Calculated properties

compound	space group	theory	density of electronic states g(E) within roughly 0.4 eV on either side of the Fermi level [states/eV per atom]
Co-Ga compound Co5Ga6	Immm, #71	DFT-LDA	0.539